First-principles data

Mg2Ga5 (space group #139), relaxed using the r2SCAN functional; PBEsol + Boltzmann transport with a constant relaxation time (remark: the same calculation in r2SCAN missed its lab check on Hall coefficients for a constant mean free path; a component's sign depends on the scattering that is assumed); low-field ordinary Hall constant at 295 K for a field applied along the a direction (positive if hole-like): 4.58 ×10⁻¹⁰ m³/C; low-field ordinary Hall coefficient R_H at 295 K for B ∥ c: 1.28 ×10⁻¹⁰ m³/C; direction-averaged ordinary low-field Hall coefficient R_H at 295 K (negative for electrons): 3.48 ×10⁻¹⁰ m³/C